First-principles data

CsF₂, film, in (001) orientation,, approx. thickness 11 Å, Cl instead of the outermost F
functional: DFT-PBEsol
remark: doubtful
nearest-neighbour separation between a substitutional atom and the host film: 2.009 Å

MnCr2TaO8, (010) film, about 10 Å thick (on the ordered crystal's own axes), with S for the outermost O
functional: DFT-PBEsol
remark: doubtful: the cells may differ in a second way, such as a distortion that only some of them made, so their differences needn't come from the stated change
nearest-neighbour separation between a substitutional atom and the host film: 2.509 Å

SrZn, film, in (001) orientation,, approx. thickness 12 Å, Si instead of the outermost Zn
functional: DFT-PBEsol
remark: doubtful: the cells may differ in a second way, such as a distortion that only some of them made, so their differences needn't come from the stated change
nearest-neighbour separation between a substitutional atom and the host film: 2.587 Å

MgY₂Se₃, film, in (001) orientation,, thickness ≈ 9 Å, indices referred to the ordered cell, Dy substituted for the outermost Y
functional: DFT-PBEsol
remark: doubtful
nearest-neighbour separation between a substitutional atom and the host film: 2.773 Å